With HSE12s, we obtain for the (101̄0) trigonal Ni₂H surface (P3̄m1, #164) (10.9 Å thick) (remark: doubtful: it includes the strain energy of another functional's geometry) a γ_surf of -1.93 J m-2. With DFT (PBEsol), we obtain for the (112̄0) C40 niobium disilicide surface (P6₄22, #181) (6.4 Å thick) a γ_surf of 2.30 J m-2. Calculations on the (112̄0) rhombohedral CrTi₂ZrN₄ surface (R3m, #160) (4.6 Å thick) with r2SCAN meta-GGA (remark: doubtful) yield a γ_surf of 2.76 J m-2. With PET-OMAD-S (machine-learned potential), we obtain for the (11-20) surface of Mg6Pd2Zn (P-3m1) (9.2 Å film) a γ_surf of 0.85 J m-2. With MS1, we obtain for the (010) monoclinic AgBi₂Se₃Cl surface (P2₁/m, #11) (6.1 Å thick) (remark: doubtful: it includes the strain energy of another functional's geometry) a γ_surf of 0.35 J m-2. Calculations on the (100) tetragonal Al₄PAs₂Sb surface (I4̄2m, #121) (11.5 Å thick) with r2SCAN meta-GGA yield a γ_surf of 1.19 J m-2. With PET-OMAD-S (machine-learned potential), we obtain for the (110) tetragonal Ti₂TaBi surface (P4/mmm, #123) (4.9 Å thick) a γ_surf of 1.23 J m-2. Calculations on the (001) orthorhombic Sc₃Se surface (Cmcm, #63) (4.2 Å thick) with DFT-LDA (remark: doubtful: it includes the strain energy of another functional's geometry) yield a γ_surf of 1.72 J m-2. With DFT (PBEsol), we obtain for the (111) cubic Cs₂CeI₆ surface (Fm3̄m, #225) (13.6 Å thick) a γ_surf of 0.05 J m-2. With SCAN+rVV10, we obtain for the (100) surface of Sc2ZrIn (I-4m2) (8.7 Å film) (remark: doubtful: it includes the strain energy of another functional's geometry) a γ_surf of 1.53 J m-2. Calculations on the (010) monoclinic Cs₂Cd₂SPo₂ surface (C2/m, #12) (9.4 Å thick) with r2SCAN meta-GGA yield a γ_surf of 0.27 J m-2. Calculations on the (101) tetragonal Zr₄NiAg surface (P4/mcc, #124) (4.1 Å thick) with BEEF-vdW (remark: doubtful: it includes the strain energy of another functional's geometry) yield a γ_surf of 1.63 J m-2. Calculations on the (0001) surface of Co2GaGe2 (P-3m1) (4.7 Å film) with MACE-MPA-0 (machine-learned potential) yield a γ_surf of 1.02 J m-2. Calculations on the (100) surface of RhCoP (P4/nmm) (19.2 Å film) with DFT (PBEsol) yield a γ_surf of 2.32 J m-2. With PET-OMat-S (machine-learned potential), we obtain for the (11-20) surface of Mg2Zn3SSe4 (R3m) (6.0 Å film) a γ_surf of 0.38 J m-2. Calculations on the (110) surface of YSc2InN4 (Imma) (6.9 Å film) with SevenNet-l3i5 (machine-learned potential) yield a γ_surf of 0.87 J m-2. Calculations on the (110) monoclinic magnesium pyrovanadate surface (C2/m, #12) (15.1 Å thick) with HISS (remark: doubtful: it includes the strain energy of another functional's geometry) yield a γ_surf of 0.57 J m-2. With r2SCAN+D3(BJ)-ATM, we obtain for the (112̄0) rhombohedral InAl₄AsSb₄ surface (R3m, #160) (4.3 Å thick) a γ_surf of 0.56 J m-2. With MACE-MPA-0 (machine-learned potential), we obtain for the (101) tetragonal Sc₃Co₂Zn surface (P4/mmm, #123) (11.8 Å thick) a γ_surf of 1.72 J m-2. Calculations on the (010) orthorhombic bismuth oxide surface (Pbcn, #60) (10.4 Å thick) with r2SCAN+D4 (remark: doubtful: it includes the strain energy of another functional's geometry) yield a γ_surf of 0.38 J m-2. Calculations on the (100) surface of LuInO3 (Pnma) (11.4 Å film) with DFT (PBEsol) yield a γ_surf of 1.34 J m-2. With PET-OMAD-S (machine-learned potential), we obtain for the (100) orthorhombic silver antimony sulfide surface (Pnma, #62) (12.4 Å thick) a γ_surf of 0.33 J m-2. Calculations on the (112̄0) rhombohedral Ti₂AlC surface (R3m, #160) (4.5 Å thick) with PET-OMat-S (machine-learned potential) yield a γ_surf of 2.32 J m-2. With PET-MAD-S 1.6 (machine-learned potential), we obtain for the (001) orthorhombic Pd₈GaGe₂ surface (Immm, #71) (17.4 Å thick) a γ_surf of 1.35 J m-2. With PET-OMat-S (machine-learned potential), we obtain for the (110) surface of Ti2MoFe (P4/mmm) (8.5 Å film) a γ_surf of 2.22 J m-2. Calculations on the (112̄0) trigonal BaInTeO₆ surface (P312, #149) (5.5 Å thick) with MACE-MPA-0 (machine-learned potential) yield a γ_surf of 0.59 J m-2. Calculations on the (110) cubic LaAgInGa surface (F4̄3m, #216) (5.0 Å thick) with MACE-MPA-0 (machine-learned potential) yield a γ_surf of 0.66 J m-2. With MACE-MPA-0 (machine-learned potential), we obtain for the (100) surface of AcZnAsO (P4/nmm) (8.3 Å film) a γ_surf of 0.76 J m-2. Calculations on the (111) cubic Y₆In₂C surface (Fm3̄m, #225) (11.2 Å thick) with DFT (PBEsol) yield a γ_surf of 1.08 J m-2. Calculations on the (100) tetragonal ScZr₂Zn₅ surface (I4/mmm, #139) (8.9 Å thick) with r2SCAN meta-GGA yield a γ_surf of 1.56 J m-2. With BEEF-vdW, we obtain for the (110) tetragonal La₃Zn₂Al surface (P4/mmm, #123) (10.4 Å thick) (remark: doubtful: it includes the strain energy of another functional's geometry) a γ_surf of 0.84 J m-2. Calculations on the (010) monoclinic Cu₂HgIn₂S₅ surface (Cm, #8) (7.9 Å thick) with TM (remark: doubtful: it includes the strain energy of another functional's geometry) yield a γ_surf of 0.45 J m-2.